* reaction Rh(acac)3* → Rh(acac)2* + acac* on Rh(111) predosed with 5.7 CO per nm², 1.57 nm² cell, acac: acetylacetonate: RPBE//rev-vdW-DF2 (remark: the saddle has no imaginary mode on a rigid slab; any barrier to entering the layer is left out; DFT didn't follow the whole path) ETS relative to the gas-phase reactant 3.98 eV
* reaction Ru(C2H5)Cp(CO)2* → Ru(C2H5)(CO)2* + (Cp)* on Ru(0001) precovered with 5.0 O per nm², 1.59 nm² surface supercell: RPBE//rev-vdW-DF2 (remark: the barrier may be too high, as the path starts above the reactants' lowest state; DFT didn't follow the whole path) ETS relative to the gas-phase reactant 1.47 eV
* breakdown of SiH(CH3)3* into SiH(CH3)2* and CH3* on an Mo(110) surface carrying a preadsorbed I layer of 5.3 atoms per nm², 1.12 nm² surface supercell: RPBE//rev-vdW-DF2 (remark: the barrier may be too high, as the path starts above the reactants' lowest state; the layer rearranges into a higher form than its reference, and a lower one may exist; only an estimate, as no saddle converged) ETS relative to the gas-phase reactant 2.65 eV, ΔETS relative to the clean surface (gas-phase reference for both) 1.02 eV
* the reaction Ir(C2H4)2(acac)* → Ir(CH3C(O)CC(CH3)O)(C2H4)2* + H* on Ir(211) precovered with 2.2 B per nm², 1.82 nm² cell, acac: acetylacetonate: optB88-vdW//rev-vdW-DF2 (remark: the same calculation in rev-vdW-DF2 missed its lab check on clean surfaces' barriers) ETS relative to the gas-phase reactant -2.42 eV, ΔETS relative to the clean surface (gas-phase reference for both) -0.12 eV